At the PBEsol with a finer k-mesh on r²SCAN+rVV10 geometries level, a polar o-phase (Pca21) Hf0.5Zr0.5O2 (111) layer between two grounded Rh (111) contacts (6 cation planes thick, ordered alloy, fcc Rh strained to fit the film, abrupt single-domain model, polarization counted from cubic fluorite, polarized from bottom to top, with one O vacancy in the outermost layer at the top interface, one per 45 Å², neutral cell) (remark: not checked against measurements) shows a vacancy formation energy (relative to O2 at 0 K, uncorrected) of 3.27 eV.

According to LDA on r²SCAN+rVV10 geometries, a shorted capacitor of polar (Pca21) Hf0.5Zr0.5O2 (111) between Ru(0001) electrodes (6 cation planes thick, ordered alloy, hcp Ru strained to fit the film, abrupt single-domain model, polarization counted from cubic fluorite, polarized from bottom to top, with one O vacancy just above cation plane 4 from the bottom (by its place in the cubic fluorite), on a site that is threefold in the bulk, one per 45 Å², neutral cell) (remark: not checked against measurements; an energy is sensitive to spin) has a vacancy formation energy (relative to O2 at 0 K, uncorrected) of 6.50 eV.

According to PBEsol on r²SCAN+rVV10 geometries, a shorted capacitor of polar (Pca21) Hf0.5Zr0.5O2 (001) between Mo(110) electrodes (8 cation planes thick, ordered alloy, bcc Mo strained to fit the film, abrupt single-domain model, polarization counted from cubic fluorite, polarized from bottom to top, with one O vacancy between cation planes 4 and 5 from the bottom, on a site that is fourfold in the bulk, one per 79 Å², neutral cell) (remark: not checked against measurements) has a vacancy formation energy (relative to O2 at 0 K, uncorrected) of 6.06 eV.

According to PBEsol with a finer k-mesh on r²SCAN+rVV10 geometries, a shorted capacitor of polar (Pca21) Hf0.5Zr0.5O2 (001) between Pt(110) electrodes (8 cation planes thick, ordered alloy, fcc Pt strained to fit the film, abrupt single-domain model, polarization counted from cubic fluorite, polarized from bottom to top, with one O vacancy in the outermost layer at the bottom interface, one per 79 Å², neutral cell) (remark: not checked against measurements; the electrode is strained by up to 5.7%; an electrode reconstructed) has a vacancy formation energy (relative to O2 at 0 K, uncorrected) of 2.49 eV.

At the RPBE on r²SCAN+rVV10 geometries level, a shorted capacitor of polar (Pca21) Hf0.5Zr0.5O2 (001) between Ti-ended TiN(111) electrodes (8 cation planes thick, ordered alloy, rock-salt TiN strained to fit the film, abrupt single-domain model, polarization counted from cubic fluorite, polarized from bottom to top, with one O vacancy between cation planes 3 and 4 from the bottom, on a site that is threefold in the bulk, one per 79 Å², neutral cell) (remark: not checked against measurements; the film became distorted at an interface) shows a vacancy formation energy (relative to O2 at 0 K, uncorrected) of 5.73 eV.